Simulation summary

[DFT (PBEsol)] (10-17)-oriented Pd3Ge4 surface (space group No. 166): work function = 4.68 eV
[r2SCAN0] Ge19Sb4I4 (space group P-43n): magnetic moment = 0.00 μB/atom
[r2SCAN meta-GGA] AlSc2Si (space group No. 38): volume = 19.6 Å³/atom
[r2SCAN meta-GGA] Cu2BaO2 (space group No. 141): density = 5.98 g/cm³, energy above competing phases = -4 meV/atom, cohesive energy = 4.60 eV/atom